{"formula": "β-Si3N4(0001) surface with 6.0 NH2 groups and 6.0 NH groups per nm²", "case": "etch step (*N)2SiF2 + SF4(g) → (*N)SiF3 + *N(SF3) (SF4 breaking the Si-N back bond; once the site has reacted with 1 HF; the site also has a dative bond to *NH2), in-plane cell area of 1.50 nm²", "xc": "r2SCAN+rVV10", "change in perpendicular dipole moment per cell from the starting surface to the end of the step (positive towards the vacuum, any evolved gas removed) [e Å]": -0.65}